DFT results

YbMoO4Cl in No. 2; r2SCAN shifted to the HSE06 gap; threshold energy for direct absorption of 1 per micrometer: 3.58 eV; calculated E_onset − E_g: 0.05 eV; threshold energy for direct absorption of 10 per micrometer: 3.64 eV; α_direct at λ = 589 nm: 0.00 per μm; maximum theoretical PV efficiency for a 0.5-micrometer-thick absorber (direct absorption only): 0.9 %
Ti3NiPd3As4 in No. 6; r²SCAN; average Bader volume of Ti: 10.4 Å3; average Bader volume of Ni: 12.9 Å3; average Bader volume of Pd: 17.9 Å3; average Bader volume of As: 20.0 Å3
V2NiAu in No. 123; r²SCAN; small-sphere absorption in water over the 400–700 nm range: 11 μm²/μm³; small-sphere absorption in water over the 700–1350 nm range: 4.5 μm²/μm³
Rb2Tl2SnBr6 in No. 12; r2SCAN+rVV10; m*_DOS (electrons): 0.60 m_e; effective density of states for electrons at T = 300 K: 1.2e+19 cm^-3; E_CB2 − E_CB1: 0.43 eV; m_h: 1.9 m_e; DOS effective mass m*_DOS (holes): 6.5 m_e; N_v at 300 K: 4.2e+20 cm^-3